Simulation summary

Cd0.6875Zn0.3125S/MgS heterostructure, pseudomorphic on GaAs(001) by HSE06 + spin-orbit coupling -> electron barrier from the first layer into the second 1.207 eV, hole barrier from the first layer into the second 0.975 eV, theoretical first layer's gap 2.353 eV, theoretical second layer's gap 4.534 eV